Simulation summary

1. magnesium cadmium zinc telluride (MgCdZn2Te4) (Cm): MACE-MPA-0 (machine-learned potential) (remark: without LO-TO splitting) top optical phonon 241 cm-1
2. Ta-W-Ru compound Ta2WRu (P4/mmm): PBEsol (remark: without LO-TO splitting) top optical phonon 209 cm-1